Calculated properties

formula	system	functional	remark	result
amorphous SiO2 with 4.1 F per nm²	reaction SiMe3(NMe2) → SiMe3* + NMe2* (opening one of the surface's Si-O bonds; SiMe3(NMe2) = (dimethylamino)trimethylsilane), 1.45 nm² cell	HSE06-D3(BJ)//r2SCAN+rVV10	not checked against measurements; one patch of a glass that a learned potential made; the slab has a lower form	reaction energy (from the separated reactants to the adsorbed products, with the surface annealed) -1.28 eV
Al-doped, O-deficient tetragonal ZrO2 (P42/nmc) with Al on 6.25% of cation sites and compensating vacancies on 1.56% of O sites	polar-phase (111) in-plane lattice, ε∥ = +3%, this phase in its lowest-energy epitaxial orientation, single quasirandom Zr30Al2O63 supercell	r²SCAN	the same calculation in r2SCAN+rVV10 missed its lab check; the tetragonal cell is distorted, and is tetragonal only on average	mean static permittivity (at fixed strain) 38.7; static permittivity normal to the film (at fixed strain, with its fourfold axis at about 55° to the film's normal) 29.5; lowest principal static permittivity (at fixed strain) 19.3; middle principal static permittivity (at fixed strain) 35.0; highest principal static permittivity (at fixed strain) 61.9
m-HfO2	hydrogen interstitial defect paired with hafnium-site yttrium (H_{i}–Y_{Hf}), charge 0, C1 symmetry, atom: the defect's H, with 1 O, 1 Hf and 1 Y as neighbours	r²SCAN	-	single-atom (Einstein) wavenumber (stiffest axis, with all other atoms held) 3422 cm-1; single-atom (Einstein) wavenumber (middle axis, with all other atoms held) 869 cm-1; single-atom (Einstein) wavenumber (softest axis, with all other atoms held) 736 cm-1
OH-terminated amorphous Al2O3 (7.2 OH nm⁻²)	diethyl disulfide adsorbed, 1.11 nm² slab cell, gas phase at 10 Pa	transition-state theory on optB88-vdW//r2SCAN+rVV10	not checked against measurements; one patch of a glass that a learned potential made; the slab has a lower form	log10 of the equilibrium fractional coverage by the intact molecule, ignoring reactions (250 °C) -2.0